## monoclinic LaSiP<sub>3</sub> in P2<sub>1</sub>, monoclinic
r²SCAN results
density ρ: 3.89 g/cm3
signed distance to the hull of all other phases (positive above): -20 meV per atom
cohesive energy: 4.62 eV/atom

## hexagonal Cd<sub>6</sub>UTh in P-6m2, hexagonal
GGA-PBE results
density ρ: 9.51 g/cm3
signed distance to the hull of all other phases (positive above): 149 meV per atom
cohesive energy: 2.08 eV/atom
density of states at the Fermi level: 0.96 per eV per atom

## hexagonal Cr<sub>2</sub>ZnSe<sub>4</sub> in P6<sub>3</sub>mc, hexagonal
r²SCAN results
density ρ: 5.54 g/cm3
signed distance to the hull of all other phases (positive above): 35 meV per atom
cohesive energy: 3.48 eV/atom
experiment: Cr2ZnSe4 (spinel, Fd-3m): density 5.55 g/cm³ (X-ray)

## BaInAlSe4 in Ama2
r²SCAN+rVV10 results
density ρ: 4.71 g/cm3

## Y3RuAl3Ge2 in P-62m
GGA-PBE results
density ρ: 5.49 g/cm3
signed distance to the hull of all other phases (positive above): -24 meV per atom
cohesive energy: 4.92 eV/atom
density of states at the Fermi level: 0.35 per eV per atom

## KRbCsAs7 in P1, No. 1
r²SCAN results
density ρ: 3.47 g/cm3
signed distance to the hull of all other phases (positive above): 30 meV per atom
cohesive energy: 2.68 eV/atom

## tetragonal V<sub>2</sub>HgO<sub>6</sub> in I4<sub>1</sub>, tetragonal
GGA-PBE results
density ρ: 1.30 g/cm3
signed distance to the hull of all other phases (positive above): 28 meV per atom
cohesive energy: 5.17 eV/atom

## trigonal Zn<sub>2</sub>BaAs<sub>2</sub> in P-3m1, trigonal
GGA-PBE results
density ρ: 5.64 g/cm3
cohesive energy: 2.67 eV/atom

## cubic Bi<sub>4</sub>Ni<sub>3</sub>Ac<sub>3</sub> in I-43d, cubic
r²SCAN results
density ρ: 10.57 g/cm3
signed distance to the hull of all other phases (positive above): 146 meV per atom
cohesive energy: 4.00 eV/atom
density of states at the Fermi level: 1.10 per eV per atom

## monoclinic Ta<sub>2</sub>HfB<sub>7</sub> in P2/m, monoclinic
r²SCAN results
density ρ: 10.65 g/cm3
cohesive energy: 7.31 eV/atom
density of states at the Fermi level: 0.11 per eV per atom

## rhombohedral ordered CdTe<sub>0.6</sub>Se<sub>0.4</sub> in R3m, rhombohedral
rev-vdW-DF2 results
density ρ: 5.60 g/cm3
signed distance to the hull of all other phases (positive above): 18 meV per atom

## orthorhombic ordered SrMnSb<sub>0.5</sub>As<sub>1.5</sub> in Imm2, orthorhombic
r²SCAN results
density ρ: 5.34 g/cm3
signed distance to the hull of all other phases (positive above): -10 meV per atom
cohesive energy: 3.57 eV/atom

## triclinic Y<sub>3</sub>SiTe<sub>6</sub> in P-1, triclinic
r²SCAN+rVV10 results
density ρ: 5.19 g/cm3
signed distance to the hull of all other phases (positive above): 11 meV per atom
cohesive energy: 4.57 eV/atom

## monoclinic ordered ZrI<sub>1.5</sub>Br<sub>0.5</sub> in P2<sub>1</sub>/m, monoclinic
r²SCAN+rVV10 results
density ρ: 5.82 g/cm3
signed distance to the hull of all other phases (positive above): 21 meV per atom
cohesive energy: 4.11 eV/atom

## monoclinic Al<sub>2</sub>Si<sub>5</sub>O<sub>13</sub> in C2, monoclinic
r²SCAN+D4 results
density ρ: 2.56 g/cm3
signed distance to the hull of all other phases (positive above): 125 meV per atom

## hexagonal CrCsF<sub>4</sub> in P-62m, hexagonal
r²SCAN results
density ρ: 4.20 g/cm3
signed distance to the hull of all other phases (positive above): -24 meV per atom
cohesive energy: 4.44 eV/atom

## tetragonal Os<sub>2</sub>PdO<sub>6</sub> in P4<sub>2</sub>/mnm, tetragonal
GGA-PBEsol results
density ρ: 9.99 g/cm3
density of states at the Fermi level: 0.45 per eV per atom

## tetragonal ZnAg<sub>2</sub>I<sub>4</sub> in I-4, tetragonal
r²SCAN+rVV10 results
density ρ: 5.45 g/cm3
signed distance to the hull of all other phases (positive above): 3 meV per atom
cohesive energy: 2.41 eV/atom

## tetragonal AcAg<sub>2</sub>BS<sub>4</sub> in I-42m, tetragonal
r²SCAN results
density ρ: 5.99 g/cm3
signed distance to the hull of all other phases (positive above): 22 meV per atom
cohesive energy: 4.43 eV/atom

## monoclinic HB<sub>3</sub>O<sub>5</sub> in P2<sub>1</sub>, monoclinic
r²SCAN results
density ρ: 3.04 g/cm3
cohesive energy: 6.13 eV/atom

## rhombohedral VU<sub>2</sub>C<sub>3</sub> in R-3m, rhombohedral
r²SCAN results
density ρ: 12.46 g/cm3
signed distance to the hull of all other phases (positive above): 79 meV per atom
cohesive energy: 6.73 eV/atom
density of states at the Fermi level: 0.92 per eV per atom

## monoclinic CrNiCs<sub>2</sub>S<sub>4</sub> in C2, monoclinic
r²SCAN results
density ρ: 3.72 g/cm3
signed distance to the hull of all other phases (positive above): 33 meV per atom
cohesive energy: 3.70 eV/atom

## orthorhombic IrTe<sub>2</sub>Br in Cmcm, orthorhombic
optB86b-vdW results
density ρ: 7.89 g/cm3
signed distance to the hull of all other phases (positive above): 80 meV per atom

## orthorhombic MnNiZnO<sub>4</sub> in Imma, orthorhombic
r²SCAN results
density ρ: 5.73 g/cm3
signed distance to the hull of all other phases (positive above): 18 meV per atom
cohesive energy: 4.69 eV/atom

## monoclinic Zr<sub>4</sub>GeSb<sub>7</sub> in Pm, monoclinic
r²SCAN results
density ρ: 7.59 g/cm3
signed distance to the hull of all other phases (positive above): -2 meV per atom
cohesive energy: 4.35 eV/atom
density of states at the Fermi level: 0.26 per eV per atom

## Ba3CrS5 in P63/mcm
GGA-PBE results
density ρ: 4.60 g/cm3
signed distance to the hull of all other phases (positive above): 87 meV per atom
cohesive energy: 4.35 eV/atom
density of states at the Fermi level: 0.07 per eV per atom

## Cu3MgCoO6 in C2
r²SCAN results
density ρ: 5.53 g/cm3
signed distance to the hull of all other phases (positive above): 114 meV per atom
cohesive energy: 4.36 eV/atom

## tetragonal Ga<sub>3</sub>Ca<sub>4</sub> in P4/mmm, tetragonal
r²SCAN results
density ρ: 3.14 g/cm3
signed distance to the hull of all other phases (positive above): 91 meV per atom
cohesive energy: 2.79 eV/atom
density of states at the Fermi level: 0.68 per eV per atom

## hexagonal V<sub>3</sub>S<sub>4</sub> in P6<sub>3</sub>/m, hexagonal, spin-unpolarized
r²SCAN results
density ρ: 4.03 g/cm3
cohesive energy: 4.85 eV/atom
density of states at the Fermi level: 0.55 per eV per atom

## fluorite-type ScH2 in Fm-3m
r²SCAN results
density ρ: 2.89 g/cm3
signed distance to the hull of all other phases (positive above): -33 meV per atom
cohesive energy: 3.65 eV/atom
density of states at the Fermi level: 0.22 per eV per atom
experiment: density 2.851 g/cm³ (X-ray)

## orthorhombic PbCa<sub>2</sub>O<sub>4</sub> in Pbam, orthorhombic
GGA-PBE results
density ρ: 5.85 g/cm3
signed distance to the hull of all other phases (positive above): -55 meV per atom
cohesive energy: 4.88 eV/atom

## orthorhombic FeMg<sub>3</sub>H<sub>6</sub> in Cmcm, orthorhombic
r²SCAN results
density ρ: 2.64 g/cm3
signed distance to the hull of all other phases (positive above): 32 meV per atom
cohesive energy: 2.64 eV/atom